Computed values

HISS predicts that a threefold-coordinated Si atom with one dangling bond and three Si neighbours, near the interface between HfO2 and Si(001) (0.6 Å into the Si from interface 1, the upper (001) face of Si against HfO2, total charge +1, reaction: Si-H → bare Si + H in a nearby bond) (remark: one path at one site in one model; the same calculation in HSE06 missed its lab check) has a reverse barrier of 1.12 eV. HSE06 on r2SCAN+rVV10 geometries gives antipolar orthorhombic (Pbca) Hf0.5Zr0.5O2 with Ba on 3.12% of the cation sites and compensating vacancies on 1.56% of the O sites (clamped to the polar phase's (111) plane at +2% biaxial strain, in its own lowest orientation, one quasi-random Zr16Hf15BaO63 cell) (remark: not checked against measurements) a computed band gap (counting any defect levels) of 5.4 eV. DD-PBE0 on HSE06 geometries gives Ge on Y's site next to N on O's site in cubic Y2O3 (Ia-3) (charge -1, spin 1/2, on the Y site with 6 O at a mean 2.28 Å, about C1 symmetry, nucleus: O with 3 Y at 2.19 to 2.20 Å, 2.9 Å from the atom with the most spin) (remark: this charge is never the stable one) an isotropic ¹⁷O hyperfine coupling a of -23.6 MHz, an axial ¹⁷O hyperfine coupling b (A∥ = a + 2b) of -5.04 MHz, a quadrupole coupling eQVzz/h of ¹⁷O of -0.59 MHz and a net spin on the atom (in its Voronoi cell) of 0.043 electrons. harmonic transition-state theory on optB88-vdW//rev-vdW-DF2 gives dissociation of adsorbed Si3H8 into adsorbed SiH3SiH2 and SiH3 on the Si-terminated (111) surface of C54 TiSi2 carrying 3.7 N(CH3)2 per nm² (1.36 nm² cell) (remark: the same calculation in rev-vdW-DF2 missed its lab check on clean surfaces' barriers; an adsorbed state may be short-lived; it may split as it lands; the layer rearranges into a higher form than its reference, and a lower one may exist; a lower path, on which other bonds change too, may exist) a log10 of the forward rate constant in s⁻¹ (200 °C) of -4.6, a log10 of the forward rate constant in s⁻¹ (300 °C) of -2.1 and a log10 of the forward rate constant in s⁻¹ (400 °C) of -0.4. r2SCAN on r2SCAN+rVV10 geometries predicts that a surface Al atom (bonded to 6 O; 1.6 Å below the adsorbate-free surface's top heavy atom) beside reacted HF (split into F (on Al) and H (on O)) on hydroxylated α-Al2O3(1-102), with 4.1 terminal OH and 4.1 bridging OH per nm² (coverage 0.82 per nm²) (remark: other products may be lower) has a Bader charge of Al (ground state) of 2.51 e and a Bader charge of Al (with the core hole, counting its charge) of 2.97 e. r2SCAN+rVV10 gives monoclinic Hf0.5Zr0.5O2, space group P21/c, doped with silver (6.25% of cation sites) and containing 4.69% compensating oxygen vacancies (stress-free, one quasi-random Hf15Zr15Ag2O61 cell) an effective coordination number of Ag of 3.5, a mean bond length of Ag of 2.263 Å, an effective coordination number of Hf of 6.5, a mean bond length of Hf of 2.118 Å, an effective coordination number of Zr of 6.4 and a mean bond length of Zr of 2.130 Å. r2SCAN ΔSCF on r2SCAN+rVV10 geometries predicts that a C atom (in C6H20HfN3O3Sn; bonded to 3 H and N; C-N 1.45 Å; one of 4 alike) of the adsorbed product of the step Sn-O-H* + Hf(NMe2)4 → Sn-O-Hf(NMe2)3* + HNMe2 (earlier: SnCl4 binds at O-H and loses Cl as HCl, then H2O replaces the grafted group's Cl with OH, releasing HCl (three times)) on α-cristobalite SiO2(101) with 4.9 Q³ silanols/nm² (coverage 0.61 per nm²) (remark: not checked against measurements; the product may have lower forms) has a core-level C 1s binding-energy shift (relative to C bonded to 3 H and N in gaseous Hf(NMe2)4, a mean over 8 such atoms) of 0.16 eV, an initial-state part of the C 1s shift (relative to C bonded to 3 H and N in gaseous Hf(NMe2)4, a mean over 8 such atoms) of 0.70 eV and a final-state (screening) part of the C 1s shift (relative to C bonded to 3 H and N in gaseous Hf(NMe2)4, a mean over 8 such atoms) of -0.54 eV. PBEsol gives Ru substituting for Cu at the Σ5 (310)[001] symmetric tilt grain boundary in fcc Cu (one Ru atom per 0.20 nm² of boundary, pulled along its normal at 0 K with the lateral lattice held, 40-site bicrystal 3.6 Å across at its narrowest with boundaries 12 Å apart, strain counted from the clean bicrystal's length, tension positive) (remark: not fully relaxed) a normal stress (at 18% strain) of 13.7 GPa. r2SCAN on HSE06 geometries gives a defect pair of an oxygen vacancy and scandium on the magnesium site (V_O–Sc_Mg) in periclase (MgO) (charge 0, spin 1/2, about C2v symmetry, nucleus: O with 6 Mg at 2.09 to 2.13 Å, 3.61 Å from the atom with the most spin, mean of 4 alike) a quadrupole coupling eQVzz/h of ¹⁷O of -0.09 MHz and a net spin on the atom (in its Voronoi cell) of 0.010 electrons. DD-r2SCAN predicts that a substitutional palladium dopant (Pd_Ge) in diamond-cubic Ge (in its lowest form at each charge) (remark: the spin is unsure) has a lowest principal value of the elastic dipole (positive if it expands the crystal) (charge 0) of -4.7 eV, a middle principal value of the elastic dipole (positive if it expands the crystal) (charge 0) of -4.7 eV and a highest principal value of the elastic dipole (positive if it expands the crystal) (charge 0) of 7.5 eV. r2SCAN gives a Ga atom (bonded to 4 O; 2.65 Å from the defect) at interstitial H (charge +1; as a hydroxyl; nearest metals Ga at 2.3 Å, Zn at 2.4 Å, Zn at 2.4 Å, Ga at 2.7 Å and Zn at 2.7 Å) in amorphous phase of In-Ga-Zn-O with 1:3:2 cation stoichiometry (remark: not checked against measurements; a learned potential made the glass; without the cell's charged background, about 0.2 eV higher per unit of positive charge; with the core hole its sign may differ) an initial-state Ga 1s binding-energy shift (relative to its element's mean in the defect-free film) of 0.12 eV and an initial-state Ga 1s binding-energy shift (relative to the same atom without the defect) of 0.24 eV. DD-PBE0 on HSE06 geometries predicts that Ir on Ga's site in zinc-blende GaAs (F-43m) (charge 0, spin 1, about Cs symmetry, nucleus: Ga with 4 As at 2.45 to 2.47 Å, 4.04 Å from the atom with the most spin, mean of 3 alike) (remark: the ground state is unsure) has a net spin on the atom (in its Voronoi cell) of 0.032 electrons. rev-vdW-DF2 gives dissociation of adsorbed H2O2 into 2 OH* on Rh(111) precovered with 1.9 EtCp nm⁻² (1.57 nm² cell) (remark: this method missed its lab check on clean surfaces' barriers; any barrier to entering the layer is left out; the top lies below the separated reactants or products) an energy of the transition state relative to the gas-phase reactant of -0.68 eV. rev-vdW-DF2//r2SCAN+rVV10 predicts that the etch step (*Sb)2(*SbF)GaF → the surface without it + GaF(g) (GaF leaving; once the site has reacted with 1 F2) on bare GaSb(110) surface (1.58 nm² cell) (remark: not checked against measurements; it's only for a move to another site; the saddle may be that of another motion) has an activation barrier of 1.26 eV, a reverse barrier (from the adsorbed products) of 0.73 eV and an overall barrier (largest rise from any state to a later one, desorption included) of 1.26 eV. HSE06 predicts that Mo on Ti's site in rutile TiO2 (P42/mnm) (charge -1, spin 3/2, about D2h symmetry, nucleus: Ti with 6 O at 1.92 to 2.00 Å, 3.56 Å from the atom with the most spin, mean of 4 alike) (remark: not checked against measurements) has a quadrupole coupling eQVzz/h of ⁴⁷Ti of -12.2 MHz and a field-gradient asymmetry η of 0.71. HSE06-D3(BJ)//r2SCAN+rVV10 predicts that the reaction SiH2Cl2(g) → SiHCl2* + H* (dissociative adsorption; SiHCl2 goes to the Ge atom and H to the Ga atom) at the two atoms of one dimer (bare Ge and bare Ga) on bare Ge(001)-2×1 surface (2.56 nm² cell) (remark: r2SCAN+rVV10 missed its lab check on barriers; a lower path may exist) has an activation barrier (from the adsorbed state) of 0.85 eV, a transition-state energy (relative to the separated reactants) of 0.08 eV, a reverse barrier of 1.37 eV and an overall barrier (largest rise from any state to a later one) of 0.85 eV.